{"compound": "CaCo2NiB2", "space_group": "Cmmm", "system": "no spin", "method": "DFT (r2SCAN)", "V/N [Å³/atom]": 10.7}
{"compound": "Mn3FeO4", "space_group": "No. 23", "method": "r²SCAN+U", "V/N [Å³/atom]": 13.0}